crystal & space group & method & result \\
\hline
Al$_2$CTe & I$\bar{4}$2d, #122 & GW (G0W0@HSE06) & calculated band gap E$_g$ 1.5 eV \\
Au$_2$CuZn & I$\bar{4}$m2, #119 & r2SCAN+rVV10 & atomic volume 15 Å^3/atom \\
Be$_3$HgSe$_3$Te & P3m1, #156 & DFT (PBEsol) & atomic volume 21 Å^3/atom \\
In2TlAl2Sb5 & Imm2 & PET-OMat-S (machine-learned potential) & lowest zone-center optical phonon frequency (negative if imaginary) 24.45 cm-1 \\